At the ωB97M-V//ωB97X-D3(BJ) level, the gas-phase oxidative addition Cu(hfac) + SiH2Cl2 → CuH(SiHCl2)(hfac) (hfac: hexafluoroacetylacetonate) (remark: this method missed its lab check on transition metals' reaction enthalpies; a species has a lower, rearranged form; a species is a high-lying triplet, not what would really form) shows a molar reaction enthalpy Δ<sub>r</sub>H at T = 298 K of 202.0 kJ mol⁻¹, a Gibbs free energy of reaction at 100 °C and 1 bar of 257.5 kJ mol⁻¹, a Gibbs free energy of reaction at 200 °C and 1 bar of 273.7 kJ mol⁻¹, a Gibbs free energy of reaction at 300 °C and 1 bar of 289.8 kJ mol⁻¹ and a Gibbs free energy of reaction at 400 °C and 1 bar of 305.8 kJ mol⁻¹.
According to ωB97M-V//ωB97X-D3(BJ), the gas-phase ligand exchange RhCl(PF3)2 + SiH2I2 → RhI(PF3)2 + SiH2ClI (remark: not checked against measurements) has a molar reaction enthalpy Δ<sub>r</sub>H at T = 298 K of -47.7 kJ mol⁻¹, a Gibbs free energy of reaction at 100 °C and 1 bar of -47.8 kJ mol⁻¹, a Gibbs free energy of reaction at 200 °C and 1 bar of -47.8 kJ mol⁻¹, a Gibbs free energy of reaction at 300 °C and 1 bar of -47.9 kJ mol⁻¹ and a Gibbs free energy of reaction at 400 °C and 1 bar of -47.9 kJ mol⁻¹.
At the r²SCAN-D4//ωB97X-D3(BJ) level, the gas-phase protolysis WBr5 + (CH3)3CNH2 → W((CH3)3CNH)Br4 + HBr (remark: the same calculation in ωB97M-V missed its lab check on transition metals' reaction enthalpies; strong spin-orbit coupling is left out) shows a molar reaction enthalpy Δ<sub>r</sub>H at T = 298 K of -10.2 kJ mol⁻¹.
At the r²SCAN-D4//ωB97X-D3(BJ) level, the gas-phase reaction InH<sub>2</sub>F + H<sub>2</sub> → InH<sub>3</sub> + HF shows a molar reaction enthalpy Δ<sub>r</sub>H at T = 298 K of 76.6 kJ mol⁻¹.
According to PBE0-D3(BJ)//ωB97X-D3(BJ), the gas-phase ligand exchange Nb((CH3)3CN)(N(CH3)2)3 + AlH(CH3)2 → NbH((CH3)3CN)(N(CH3)2)2 + Al(N(CH3)2)(CH3)2 (remark: not checked against measurements) has a molar reaction enthalpy Δ<sub>r</sub>H at T = 298 K of -6.3 kJ mol⁻¹.
At the PW6B95-D3(BJ)//ωB97X-D3(BJ) level, the ligand redistribution Si(CH<sub>3</sub>)<sub>2</sub>(OCH<sub>3</sub>)<sub>2</sub>(g) + Al(CH<sub>3</sub>)<sub>3</sub>(g) → Si(CH<sub>3</sub>)<sub>3</sub>(OCH<sub>3</sub>)(g) + Al(CH<sub>3</sub>O)(CH<sub>3</sub>)<sub>2</sub>(g) (remark: not checked against measurements) shows a molar reaction enthalpy Δ<sub>r</sub>H at T = 298 K of -27.0 kJ mol⁻¹.
According to ωB97M-V//ωB97X-D3(BJ), the gas-phase reaction Ta(CH<sub>3</sub>)<sub>3</sub>Cl<sub>2</sub> + HBr → Ta(CH<sub>3</sub>)<sub>3</sub>BrCl + HCl (remark: this method missed its lab check on transition metals' reaction enthalpies) has a molar reaction enthalpy Δ<sub>r</sub>H at T = 298 K of 5.2 kJ mol⁻¹, a Gibbs free energy of reaction at 100 °C and 1 bar of 3.4 kJ mol⁻¹, a Gibbs free energy of reaction at 200 °C and 1 bar of 3.0 kJ mol⁻¹, a Gibbs free energy of reaction at 300 °C and 1 bar of 2.6 kJ mol⁻¹ and a Gibbs free energy of reaction at 400 °C and 1 bar of 2.2 kJ mol⁻¹.
According to ωB97M-V//ωB97X-D3(BJ), the gas-phase protolysis Hf(OH)3Cl + H2O → Hf(OH)4 + HCl (remark: this method missed its lab check on transition metals' reaction enthalpies) has a molar reaction enthalpy Δ<sub>r</sub>H at T = 298 K of 37.9 kJ mol⁻¹, a Gibbs free energy of reaction at 100 °C and 1 bar of 34.7 kJ mol⁻¹, a Gibbs free energy of reaction at 200 °C and 1 bar of 34.0 kJ mol⁻¹, a Gibbs free energy of reaction at 300 °C and 1 bar of 33.3 kJ mol⁻¹ and a Gibbs free energy of reaction at 400 °C and 1 bar of 32.4 kJ mol⁻¹.
At the PBE0-D3(BJ)//ωB97X-D3(BJ) level, the gas-phase oxidative addition Rh(EtCp) + CH3OH → RhH(CH3O)(EtCp) (remark: the same calculation in ωB97M-V missed its lab check on transition metals' reaction enthalpies) shows a molar reaction enthalpy Δ<sub>r</sub>H at T = 298 K of -113.4 kJ mol⁻¹.
According to PW6B95-D3(BJ)//ωB97X-D3(BJ), the oxidative addition reaction Co(CH<sub>2</sub>CHCH<sub>2</sub>)(CO)<sub>2</sub> + CH<sub>4</sub> → CoH(CH<sub>2</sub>CHCH<sub>2</sub>)(CH<sub>3</sub>)(CO)<sub>2</sub> in the gas phase (remark: the same calculation in ωB97M-V missed its lab check on transition metals' reaction enthalpies; a species has a lower, rearranged form; the path may end in a higher isomer of the product) has a molar reaction enthalpy Δ<sub>r</sub>H at T = 298 K of 123.2 kJ mol⁻¹.
At the PBE0-D3(BJ)//ωB97X-D3(BJ) level, the gas-phase abstraction Ir(cod)Cp + CH3 → Ir(cyclo[CH2CH2CHCHCH2CHCHCH])Cp + CH4 (cod: 1,5-cyclooctadiene) (remark: the same calculation in ωB97M-V missed its lab check on transition metals' reaction enthalpies) shows a molar reaction enthalpy Δ<sub>r</sub>H at T = 298 K of -58.1 kJ mol⁻¹.
At the ωB97M-V//ωB97X-D3(BJ) level, the ligand redistribution Sn(CH<sub>3</sub>)Cl<sub>3</sub>(g) + Al(CH<sub>3</sub>)<sub>3</sub>(g) → Sn(CH<sub>3</sub>)<sub>2</sub>Cl<sub>2</sub>(g) + Al(CH<sub>3</sub>)<sub>2</sub>Cl(g) (remark: not checked against measurements) shows a molar reaction enthalpy Δ<sub>r</sub>H at T = 298 K of -83.8 kJ mol⁻¹, a Gibbs free energy of reaction at 100 °C and 1 bar of -87.3 kJ mol⁻¹, a Gibbs free energy of reaction at 200 °C and 1 bar of -88.5 kJ mol⁻¹, a Gibbs free energy of reaction at 300 °C and 1 bar of -89.6 kJ mol⁻¹ and a Gibbs free energy of reaction at 400 °C and 1 bar of -90.8 kJ mol⁻¹.
According to PBE0-D3(BJ)//ωB97X-D3(BJ), the gas-phase addition Ta((CH3)3CN)(N(CH3)2)3 + Si2H6 → Ta(SiH3NC(CH3)3)(N(CH3)2)3(SiH3) (remark: not checked against measurements) has a molar reaction enthalpy Δ<sub>r</sub>H at T = 298 K of -19.2 kJ mol⁻¹.
According to ωB97M-V//ωB97X-D3(BJ), the ligand redistribution HfF<sub>4</sub>(g) + SiH<sub>2</sub>I<sub>2</sub>(g) → HfF<sub>3</sub>I(g) + SiH<sub>2</sub>FI(g) (remark: not checked against measurements) has a molar reaction enthalpy Δ<sub>r</sub>H at T = 298 K of -16.6 kJ mol⁻¹, a Gibbs free energy of reaction at 100 °C and 1 bar of -22.5 kJ mol⁻¹, a Gibbs free energy of reaction at 200 °C and 1 bar of -24.0 kJ mol⁻¹, a Gibbs free energy of reaction at 300 °C and 1 bar of -25.4 kJ mol⁻¹ and a Gibbs free energy of reaction at 400 °C and 1 bar of -26.7 kJ mol⁻¹.
At the CCSD(T)//ωB97X-D3(BJ) level, the gas-phase ligand exchange SiH2ClCH3 + Al(CH3)3 → SiH2(CH3)2 + Al(CH3)2Cl (remark: not checked against measurements) shows a molar reaction enthalpy Δ<sub>r</sub>H at T = 298 K of -75.3 kJ mol⁻¹.
At the ωB97M-V//ωB97X-D3(BJ) level, IrH(CO)<sub>4</sub> + NH<sub>2</sub> → Ir(CO)<sub>4</sub> + NH<sub>3</sub> (abstraction, gas phase) (remark: this method missed its lab check on transition metals' reaction enthalpies; strong spin-orbit coupling is left out) shows a molar reaction enthalpy Δ<sub>r</sub>H at T = 298 K of -134.4 kJ mol⁻¹, a Gibbs free energy of reaction at 100 °C and 1 bar of -133.3 kJ mol⁻¹, a Gibbs free energy of reaction at 200 °C and 1 bar of -132.8 kJ mol⁻¹, a Gibbs free energy of reaction at 300 °C and 1 bar of -132.1 kJ mol⁻¹ and a Gibbs free energy of reaction at 400 °C and 1 bar of -131.4 kJ mol⁻¹.
According to ωB97M-V//ωB97X-D3(BJ), the oxidative addition reaction CoH(PF<sub>3</sub>)<sub>3</sub> + CH<sub>3</sub>CH<sub>2</sub>I → CoH(C<sub>2</sub>H<sub>5</sub>)I(PF<sub>3</sub>)<sub>3</sub> in the gas phase (remark: this method missed its lab check on transition metals' reaction enthalpies; a species has a lower, rearranged form; the path may end in a higher isomer of the product; a species is a high-lying singlet, not what would really form) has a molar reaction enthalpy Δ<sub>r</sub>H at T = 298 K of -115.1 kJ mol⁻¹, a Gibbs free energy of reaction at 100 °C and 1 bar of -35.4 kJ mol⁻¹, a Gibbs free energy of reaction at 200 °C and 1 bar of -13.9 kJ mol⁻¹, a Gibbs free energy of reaction at 300 °C and 1 bar of 7.5 kJ mol⁻¹ and a Gibbs free energy of reaction at 400 °C and 1 bar of 28.7 kJ mol⁻¹.
At the ωB97M-V//ωB97X-D3(BJ) level, the gas-phase protolysis WH2Cp2 + (CH3)2NNH2 → WH(CH3N(CH3)NH)Cp2 + H2 (remark: this method missed its lab check on transition metals' reaction enthalpies) shows a molar reaction enthalpy Δ<sub>r</sub>H at T = 298 K of 41.5 kJ mol⁻¹, a Gibbs free energy of reaction at 100 °C and 1 bar of 63.6 kJ mol⁻¹, a Gibbs free energy of reaction at 200 °C and 1 bar of 69.5 kJ mol⁻¹, a Gibbs free energy of reaction at 300 °C and 1 bar of 75.1 kJ mol⁻¹ and a Gibbs free energy of reaction at 400 °C and 1 bar of 80.5 kJ mol⁻¹.
At the PW6B95-D3(BJ)//ωB97X-D3(BJ) level, the ligand-exchange pathway from WH(O)2Cl + SiH4 to WH2(O)2 + SiH3Cl in the gas phase (remark: not checked against measurements) shows a molar reaction enthalpy Δ<sub>r</sub>H at T = 298 K of 68.6 kJ mol⁻¹.
According to r²SCAN-D4//ωB97X-D3(BJ), the gas-phase oxidative addition Rh(MeCp) + SiH4 → RhH(MeCp)(SiH3) (remark: the same calculation in ωB97M-V missed its lab check on transition metals' reaction enthalpies; a species has a lower isomer) has a molar reaction enthalpy Δ<sub>r</sub>H at T = 298 K of -205.2 kJ mol⁻¹.
According to ωB97M-V//ωB97X-D3(BJ), the abstraction Ga(C<sub>2</sub>H<sub>5</sub>)<sub>3</sub>(g) + Br(g) → Ga(CH<sub>3</sub>CH)(C<sub>2</sub>H<sub>5</sub>)<sub>2</sub>(g) + HBr(g) has a molar reaction enthalpy Δ<sub>r</sub>H at T = 298 K of 32.9 kJ mol⁻¹, a Gibbs free energy of reaction at 100 °C and 1 bar of 20.0 kJ mol⁻¹, a Gibbs free energy of reaction at 200 °C and 1 bar of 16.2 kJ mol⁻¹, a Gibbs free energy of reaction at 300 °C and 1 bar of 12.4 kJ mol⁻¹ and a Gibbs free energy of reaction at 400 °C and 1 bar of 8.5 kJ mol⁻¹.
According to CCSD(T)//ωB97X-D3(BJ), the homogeneous gas-phase protolytic reaction between WO(OH)2F2 and H2O producing WO(OH)3F and HF (remark: the same calculation in ωB97M-V missed its lab check on transition metals' reaction enthalpies) has a molar reaction enthalpy Δ<sub>r</sub>H at T = 298 K of 23.7 kJ mol⁻¹.
At the r²SCAN-D4//ωB97X-D3(BJ) level, the reaction of IrCl(CO)<sub>3</sub> with Si<sub>2</sub>Cl<sub>6</sub> to form Ir(SiCl<sub>3</sub>)(CO)<sub>3</sub> and SiCl<sub>4</sub> in the gas phase (remark: not checked against measurements) shows a molar reaction enthalpy Δ<sub>r</sub>H at T = 298 K of -67.4 kJ mol⁻¹.
According to ωB97M-V//ωB97X-D3(BJ), the ligand redistribution RuOF<sub>4</sub>(g) + SiCl<sub>4</sub>(g) → RuOClF<sub>3</sub>(g) + SiCl<sub>3</sub>F(g) (remark: not checked against measurements) has a molar reaction enthalpy Δ<sub>r</sub>H at T = 298 K of -88.6 kJ mol⁻¹, a Gibbs free energy of reaction at 100 °C and 1 bar of -96.9 kJ mol⁻¹, a Gibbs free energy of reaction at 200 °C and 1 bar of -99.1 kJ mol⁻¹, a Gibbs free energy of reaction at 300 °C and 1 bar of -101.3 kJ mol⁻¹ and a Gibbs free energy of reaction at 400 °C and 1 bar of -103.5 kJ mol⁻¹.